{"compound": "am-In2O3", "system": "O atom (neighbours In at 2.11 Å (which has 5 O), In at 2.18 Å (5 O), In at 2.27 Å (6 O), In at 2.27 Å (6 O); 2.71 Å from the defect) at an O vacancy (charge 0; the missing O was bonded to 4 In; nearest metals In at 2.0 Å, In at 2.1 Å, In at 2.3 Å, In at 2.8 Å and In at 3.4 Å)", "method": "r2SCAN with a full core hole", "remark": "such values missed their lab check; a learned potential made the glass; the structure isn't a minimum in HSE06; it may ionize in a larger cell", "oxygen K-edge absorption threshold shift ΔE relative to the same atom in the absence of the defect [eV]": -0.65, "ΔE_centroid (O K-edge XAS, relative to the same atom without the defect) [eV]": -0.30}
{"compound": "amorphous indium gallium zinc oxide with an atomic ratio of In:Ga:Zn = 1:4:1", "system": "O atom (of a hydroxyl; neighbours Ga at 1.97 Å (which has 5 O), In at 2.15 Å (6 O), Zn at 2.21 Å (5 O); H at 0.997 Å; 1.0 Å from the defect) at interstitial H (charge +1; as a hydroxyl; nearest metals Zn at 2.5 Å, Ga at 2.6 Å, In at 2.6 Å, Ga at 2.8 Å and Ga at 2.8 Å)", "method": "r2SCAN with half a core hole", "remark": "such values missed their lab check; a learned potential made the glass; includes a lasting rearrangement of the glass", "oxygen K-edge absorption threshold shift ΔE relative to the same atom in the absence of the defect [eV]": 1.35, "ΔE_centroid (O K-edge XAS, relative to the same atom without the defect) [eV]": 1.28}
{"compound": "amorphous indium gallium zinc oxide with an atomic ratio of In:Ga:Zn = 4:1:1", "system": "O atom (neighbours Ga at 1.83 Å (which has 4 O), Zn at 2.02 Å (4 O), In at 2.09 Å (5 O); 2.58 Å from the defect) at an O vacancy (charge +2; the missing O was bonded to 2 In, 1 Ga and 1 Zn; nearest metals Zn at 2.2 Å, Ga at 2.3 Å, In at 2.5 Å, In at 2.5 Å and Ga at 3.2 Å)", "method": "r2SCAN with half a core hole", "remark": "such values missed their lab check; a learned potential made the glass; includes a lasting rearrangement of the glass", "oxygen K-edge absorption threshold shift ΔE relative to the same atom in the absence of the defect [eV]": -0.27, "ΔE_centroid (O K-edge XAS, relative to the same atom without the defect) [eV]": -0.13}
{"compound": "In-Ga-O in the amorphous phase (In:Ga at. ratio 2:1)", "system": "O atom (of a hydroxyl; neighbours In at 2.03 Å (which has 4 O), In at 2.17 Å (6 O); H at 0.969 Å; 0.97 Å from the defect) at interstitial H (charge +1; as a hydroxyl; nearest metals In at 2.4 Å, In at 2.4 Å, In at 3.0 Å, Ga at 3.1 Å and Ga at 3.1 Å)", "method": "LAK with a full core hole on r2SCAN geometries", "remark": "such values missed their lab check; a learned potential made the glass", "oxygen K-edge absorption threshold shift ΔE relative to the same atom in the absence of the defect [eV]": 1.51, "ΔE_centroid (O K-edge XAS, relative to the same atom without the defect) [eV]": 0.85}
{"compound": "In-Zn-O in the amorphous phase (In:Zn at. ratio 2:1)", "system": "O atom (of a hydroxyl; neighbours Zn at 2.05 Å (which has 5 O), In at 2.20 Å (6 O); H at 0.969 Å; 0.97 Å from the defect) at interstitial H (charge +1; as a hydroxyl; nearest metals Zn at 2.4 Å, In at 2.6 Å, In at 2.8 Å, In at 2.8 Å and In at 3.4 Å)", "method": "LAK with a full core hole on r2SCAN geometries", "remark": "such values missed their lab check; a learned potential made the glass; includes a lasting rearrangement of the glass", "oxygen K-edge absorption threshold shift ΔE relative to the same atom in the absence of the defect [eV]": 1.35, "ΔE_centroid (O K-edge XAS, relative to the same atom without the defect) [eV]": 0.97}
{"compound": "amorphous InGaZnO4 of low density (5.53 g/cm³)", "system": "O atom (of a hydroxyl; neighbours Ga at 1.91 Å (which has 4 O), In at 2.08 Å (5 O); H at 0.989 Å; 0.99 Å from the defect) at interstitial H (charge +1; as a hydroxyl; nearest metals Ga at 2.4 Å, Ga at 2.5 Å, In at 2.7 Å, Ga at 2.8 Å and In at 3.5 Å)", "method": "LAK with a full core hole on r2SCAN geometries", "remark": "such values missed their lab check; a learned potential made the glass", "oxygen K-edge absorption threshold shift ΔE relative to the same atom in the absence of the defect [eV]": 1.57, "ΔE_centroid (O K-edge XAS, relative to the same atom without the defect) [eV]": 0.99}
{"compound": "amorphous Ga-Zn oxide (Ga:Zn = 2:1)", "system": "O atom (neighbours Ga at 1.79 Å (which has 4 O), Ga at 1.82 Å (4 O), Zn at 2.10 Å (5 O); 3.01 Å from the defect) at an O vacancy (charge +2; the missing O was bonded to 3 Ga; nearest metals Ga at 2.0 Å, Ga at 2.5 Å, Ga at 3.1 Å, Ga at 3.5 Å and Ga at 3.5 Å)", "method": "r2SCAN with a full core hole", "remark": "such values missed their lab check; a learned potential made the glass", "oxygen K-edge absorption threshold shift ΔE relative to the same atom in the absence of the defect [eV]": -0.19, "ΔE_centroid (O K-edge XAS, relative to the same atom without the defect) [eV]": 0.03}
{"compound": "Ga-Zn-O in the amorphous phase (Ga:Zn at. ratio 1:5)", "system": "O atom (neighbours Zn at 1.79 Å (which has 3 O), Zn at 1.91 Å (4 O), Zn at 1.91 Å (4 O); 3.02 Å from the defect) at an O vacancy (charge 0; the missing O was bonded to 1 Ga and 2 Zn; nearest metals Ga at 1.5 Å, Zn at 1.5 Å, Zn at 2.2 Å, Zn at 3.2 Å and Zn at 3.6 Å)", "method": "r2SCAN with a full core hole", "remark": "such values missed their lab check; a learned potential made the glass", "oxygen K-edge absorption threshold shift ΔE relative to the same atom in the absence of the defect [eV]": -0.31, "ΔE_centroid (O K-edge XAS, relative to the same atom without the defect) [eV]": 0.21}
{"compound": "In-Ga-O in the amorphous phase (In:Ga at. ratio 1:2)", "system": "O atom (of those within 4 Å) whose 1s level changes most at an O vacancy (charge +2)", "method": "r2SCAN with half a core hole", "remark": "such values missed their lab check; a learned potential made the glass; some sites include a lasting rearrangement of the glass", "O K-edge absorption onset shift relative to the same atom without the defect, maximum over 37 sites [eV]": 0.81, "standard deviation (1σ) of the O K-edge absorption onset shift over 37 sites [eV]": 0.52, "ΔE_onset(O K-edge), defect minus pristine at the same atom, mean of 8 sites bonded to 3 Ga [eV]": 0.24, "mean change in the oxygen K-edge X-ray absorption onset energy of the same atom on introducing the defect (5 sites coordinated to 2 In and 1 Ga) [eV]": -0.35, "mean change in the oxygen K-edge X-ray absorption onset energy of the same atom on introducing the defect (6 sites coordinated to 2 In and 2 Ga) [eV]": 0.14, "mean change in the oxygen K-edge X-ray absorption onset energy of the same atom on introducing the defect (16 sites coordinated to 1 In and 2 Ga) [eV]": -0.03}
{"compound": "amorphous indium gallium zinc oxide with an atomic ratio of In:Ga:Zn = 1:2:1", "system": "hydroxyl's O at interstitial H (charge +1)", "method": "LAK with a full core hole on r2SCAN geometries", "remark": "such values missed their lab check; a learned potential made the glass; some sites include a lasting rearrangement of the glass", "mean change in the oxygen K-edge X-ray absorption onset energy of the same atom on introducing the defect (3 sites coordinated to 2 In and 1 Zn) [eV]": 1.99, "mean change in the oxygen K-edge X-ray absorption onset energy of the same atom on introducing the defect (5 sites coordinated to 1 In and 1 Ga) [eV]": 2.08, "shift of the O K-edge absorption onset relative to the same atom without the defect, mean over the 3 sites bonded to 1 In, 1 Ga and 1 Zn [eV]": 1.95, "32-site average of the O K-edge NEXAFS centroid shift with respect to the same atom in the defect-free cell [eV]": 0.91, "O K-edge XANES centroid shift vs. the same atom without the defect (min of 32 sites) [eV]": 0.36, "shift in the center of gravity of the O K-edge absorption spectrum relative to the same atom in the defect-free structure, highest value among 32 sites [eV]": 1.62}
{"compound": "In-Zn-O in the amorphous phase (In:Zn at. ratio 1:1)", "system": "O atom (of a hydroxyl; neighbours Zn at 1.98 Å (which has 4 O), In at 2.15 Å (5 O), Zn at 2.20 Å (4 O); H at 1.004 Å; 1.0 Å from the defect) at interstitial H (charge +1; as a hydroxyl; nearest metals Zn at 2.5 Å, Zn at 2.5 Å, In at 2.6 Å, Zn at 2.9 Å and Zn at 2.9 Å)", "method": "LAK with a full core hole on r2SCAN geometries", "remark": "such values missed their lab check; a learned potential made the glass", "oxygen K-edge absorption threshold shift ΔE relative to the same atom in the absence of the defect [eV]": 2.37, "ΔE_centroid (O K-edge XAS, relative to the same atom without the defect) [eV]": 0.93}
{"compound": "In-Ga-O in the amorphous phase (In:Ga at. ratio 1:5)", "system": "O atom (neighbours Ga at 1.77 Å (which has 4 O), Ga at 1.80 Å (4 O); 2.2 Å from the defect) at an O vacancy (charge +2; the missing O was bonded to 1 In and 2 Ga; nearest metals Ga at 2.0 Å, In at 2.4 Å, Ga at 2.5 Å, Ga at 3.4 Å and Ga at 3.7 Å)", "method": "r2SCAN with half a core hole", "remark": "such values missed their lab check; a learned potential made the glass; the structure isn't a minimum in HSE06; includes a lasting rearrangement of the glass", "oxygen K-edge absorption threshold shift ΔE relative to the same atom in the absence of the defect [eV]": -1.81, "ΔE_centroid (O K-edge XAS, relative to the same atom without the defect) [eV]": -0.66}